Crystal & Case & Functional & Result \\
\hline
gaseous Y(OH)(OEt)2 & name: diethoxo(hydroxo)yttrium & ωB97M-V//ωB97X-D3(BJ) & change in cation energy upon geometry optimization from the neutral structure -0.74 eV; E(anion//anion) − E(anion//neutral) -0.18 eV \\
gaseous Pt(OH)(Me-amd) & name: (N,N'-dimethylacetamidinato)(hydroxo)platinum & ωB97M-V//ωB97X-D3(BJ) & change in cation energy upon geometry optimization from the neutral structure -0.30 eV; anion energy change on relaxation from the neutral geometry (with rearrangement) -1.62 eV \\